Calculated properties

Crystal; System; Theory; Remark; Shortest Ir-Si distance (adsorbate Ir, surface Si) [Å]; Shortest F-Si distance (adsorbate F, surface Si) [Å]; Longest intra-adsorbate Ir-F bond length [Å]
IrF6 adsorbed on Si-terminated IrSi(011) (axes b < a < c) precovered with 7.6 Si per nm²; 1.57 nm² cell; rev-vdW-DF2; "the surface itself rearranges; an adsorbed state may be short-lived; it may split as it lands"; 2.56; 1.69; 2.20